orthorhombic Ga$_{7}$Ni$_{5}$Sc (No. 44) | r²SCAN | formation enthalpy: -0.45 eV/atom
hexagonal Co$_{3}$Ti (No. 194) | r²SCAN (remark: doubtful) | formation enthalpy: -0.18 eV/atom